Within HISS, FeCo2B4 [Immm] (remark: doubtful) is found to have a mean atomic volume of 7.7 Å^3/atom.